Computed values

[r²SCAN+rVV10] a free-standing (010) film of 6 cation layers cut from antipolar orthorhombic (Pbca) HfO2, indexed on a 10.0 × 5.2 × 5.0 Å cell, at -3% biaxial strain, bare (remark: not checked against measurements): surface excess stress parallel to the cell edge of length 4.89 Å (positive values indicate tension) = 1.59 N/m, surface stress ⊥ 4.89 Å cell edge (+ tensile, − compressive) = 1.06 N/m, magnitude of the surface stress f_xy (x along the 4.89 Å cell edge) = 5.04 N/m
[HSE06 ΔSCF on r²SCAN+rVV10 geometries] α-cristobalite SiO2(101) with 4.9 single silanols per nm², C atom (in C4H12NO3Si; bonded to 3 H and Si) of the adsorbed product of the step O-SiMe2(NMe2)* + O3 → O-SiMe(NMe2)(OOOMe)* (earlier: SiMe2(NMe2)2 binds at O-H and loses NMe2 as HNMe2), coverage 0.61 per nm² (remark: not checked against measurements; the product may have lower forms): C 1s binding energy shift relative to C bonded to 3 H and one Si in gas-phase SiMe2(NMe2)2 = 0.29 eV